{"compound": "hexagonal Ni₂La₂AsP", "space_group": "#187", "system": "neutral vacant Ni site (next to 3 As), 24-site supercell", "method": "DFT-PBEsol", "average displacement of first-nearest-neighbor atoms away from the defect site [angstrom]": -0.004, "maximum host-atom displacement Δr_max [angstrom]": 0.012}
{"compound": "BaCu2Al", "space_group": "C2/m", "method": "DFT-r2SCAN", "calculated band gap [eV]": 0.0}
{"compound": "triclinic GaPOS₃", "space_group": "#1", "system": "neutral vacant Ga site, 36-atom supercell, referenced to the pure elements", "method": "DFT-PBEsol", "defect formation energy [eV]": 4.2}
{"compound": "orthorhombic TaYN₂O", "space_group": "#26", "method": "DFT-PBEsol", "incompressibility [GPa]": 180}
{"compound": "hexagonal CoRu₃", "space_group": "#187", "system": "neutral C at an interstitial site, 36-site supercell", "method": "DFT-r2SCAN", "remark": "doubtful", "total magnetic moment per cell [Bohr magnetons]": 13.42}
{"compound": "triclinic PbAuNaSe₂", "space_group": "#2", "system": "neutral Au self-interstitial, 30-site supercell", "method": "DFT-HSE06", "calculated largest Eg near the Fermi energy [eV]": 1.234, "calculated HOMO-LUMO energy gap ΔEHL [eV]": 0.000}
{"compound": "Sc3BiTe2", "space_group": "I4/mmm", "system": "(110) surface, 8.8 Å film", "method": "HSEsol", "work function φ [eV]": 3.3}
{"compound": "monoclinic CoLa₂Ge₂", "space_group": "#12", "system": "neutral vacant La site (11-fold site), 30-site supercell", "method": "r2SCAN+rVV10", "electronic density of states near the Fermi level (within about 0.4 eV) [states/eV per atom]": 0.768}
{"compound": "cubic PdIrLa₂", "space_group": "#225", "system": "(110) facet, 10.1 Å thick film", "method": "SOGGA", "remark": "doubtful: it includes the strain energy of another functional's geometry", "surface formation energy [J/m^2]": 0.9}
{"compound": "SnGe2Se2Te", "space_group": "P3m1", "system": "Bi substituting for Ge (site 2 of 4), 1 in 12", "method": "DFT-r2SCAN", "unit cell dimension a [angstrom]": 4.094, "lattice constant c [angstrom]": 22.36, "average distance from the dopant site to its 6 nearest neighbors [angstrom]": 3.077, "atomic volume change ΔΩ/Ω0 [%]": 1.480}
{"compound": "rhombohedral InCsBr₃", "space_group": "#148", "system": "Ge-for-In substitution (site 1 of 2), substitution level 1/6", "method": "r2SCAN+D3(BJ)-ATM", "remark": "doubtful: the moment doesn't fit the electron count, so bands are partly filled on this k-mesh", "total magnetic moment per cell [Bohr magnetons]": 0.556, "maximum site-projected spin moment [Bohr magnetons]": 0.069}
{"compound": "rhombohedral GaCdAsS", "space_group": "#160", "system": "(112̄0) facet, 16.2 Å thick film", "method": "MS-B86bl", "ionisation energy [eV]": 5.3}
{"compound": "rhombohedral Al₂Zn₃Te₆", "space_group": "#146", "system": "neutral vacant Al site (site 2 of 2), 33-site supercell", "method": "DFT-r2SCAN", "total magnetic moment per cell [Bohr magnetons]": 1.06, "maximum site-projected spin moment [Bohr magnetons]": 0.087}
{"compound": "HfCuZn", "space_group": "P-6m2", "system": "(11-20) surface, 10.7 Å film", "method": "DFT-HSE06", "work function φ [eV]": 4.4}
{"compound": "monoclinic Ni₂Co₃Fe", "space_group": "#12", "system": "(100) facet, 10.4 Å thick film", "method": "HSE12s", "remark": "doubtful: the run may have ended in a false, metastable or unconverged electronic or spin state", "electronic density of states near the Fermi level (within about 0.2 eV) [states/eV per atom]": 0.262, "spin polarization P close to the Fermi level [%]": -18.82, "maximum site-projected spin moment [Bohr magnetons]": 3.271}
{"compound": "Sr4GeTeI2", "space_group": "P2/m", "method": "rev-vdW-DF2", "calculated HOMO-LUMO energy gap ΔEHL [eV]": 0.165}
{"compound": "Au3Ag7", "space_group": "C2/m", "system": "(100) surface, 14.4 Å film", "method": "DFT (LDA)", "work function φ [eV]": 4.6}
{"compound": "monoclinic Sn₆AuNi", "space_group": "#12", "method": "DFT-PBEsol", "remark": "without LO-TO splitting", "highest Γ-point phonon frequency [cm⁻¹]": 250}
{"compound": "Cs2SrMnBr6", "space_group": "P-3m1", "system": "neutral Cs vacancy, 30-atom cell", "method": "DFT-HSE06", "calculated largest Eg near the Fermi energy [eV]": 3.938, "calculated HOMO-LUMO energy gap ΔEHL [eV]": 0.000, "total magnetic moment per cell [Bohr magnetons]": 14, "maximum site-projected spin moment [Bohr magnetons]": 4.523}
{"compound": "RhPdZnGa", "space_group": "P4mm", "method": "DFT-HSE06", "remark": "doubtful: it includes the strain energy of another functional's geometry", "ΔHf [eV atom⁻¹]": -0.8}
{"compound": "tetragonal W₅Ta₂Ti", "space_group": "#139", "system": "Sc-for-Ti substitution, substitution level 1/4", "method": "MACE-MPA-0 (machine-learned potential)", "substitution energy E_sub [eV]": 1.3}
{"compound": "monoclinic ScAlO₃ (scandium aluminate)", "space_group": "#11", "system": "(010) facet, 8.1 Å thick film", "method": "DFT-r2SCAN", "surface formation energy [J/m^2]": 1.7}
{"compound": "CoMg7Zn", "space_group": "P-6", "method": "DFT-PBEsol", "electronic density of states near the Fermi level (within about 0.4 eV) [states/eV per atom]": 0.564, "enthalpy of mixing ΔH_mix from the P6̄2m end members CoZn₈ and CoMg₈ [meV per atom]": -22.64}
{"compound": "tetragonal HfCo₂Si₂", "space_group": "#139", "system": "Pt-for-Co substitution, substitution level 1/10", "method": "DFT-HSE06", "electronic density of states near the Fermi level (within about 0.4 eV) [states/eV per atom]": 0.290}
{"compound": "PdNi4", "space_group": "C2/m", "system": "(100) surface, 7.2 Å film", "method": "DFT-PBEsol", "net spin moment [μB/atom]": 0.6}
{"compound": "HCuTlSeO5", "space_group": "P21/m", "system": "Pb substituting for Tl, 1 in 4", "method": "DFT-HSE06", "remark": "not the ground state; doubtful", "calculated largest Eg near the Fermi energy [eV]": 2.231}
{"compound": "tetragonal Pd₄P", "space_group": "#88", "system": "(001) facet, 8.3 Å thick film", "method": "DFT-r2SCAN", "work function φ [eV]": 4.5}
{"compound": "trigonal TiHfTe₄", "space_group": "#164", "system": "As-for-Te substitution (site 2 of 4), substitution level 1/24", "method": "r2SCAN+rVV10", "electronic density of states near the Fermi level (within about 0.4 eV) [states/eV per atom]": 0.316}
{"compound": "Mg7PTe8", "space_group": "Fmm2", "system": "close pair", "method": "DFT-HSE06", "calculated largest Eg near the Fermi energy [eV]": 1.243, "calculated HOMO-LUMO energy gap ΔEHL [eV]": 1.243, "pair interaction energy (negative = attractive) [eV]": -0.954}
{"compound": "orthorhombic Ga₂NiBa", "space_group": "#63", "method": "DFT-r2SCAN", "ΔHf [eV atom⁻¹]": -0.5}
{"compound": "YRh3P", "space_group": "I4mm", "system": "(100) surface, 5.9 Å film", "method": "vdW-DF-C09", "electronic density of states near the Fermi level (within about 0.2 eV) [states/eV per atom]": 0.672}
{"compound": "rhombohedral La₂SeF₂Cl₂", "space_group": "#166", "system": "isolated sheet, 2-layer slab", "method": "r2SCAN+rVV10", "calculated band gap [eV]": 3.1}